Simulation summary

| crystal | symmetry | theory | remark | 589 nm extinction coefficient |
|---|---|---|---|---|
| B₄Mn | Pnnm | GGA-PBEsol | doubtful: two programs disagree under PBEsol | 1.018 |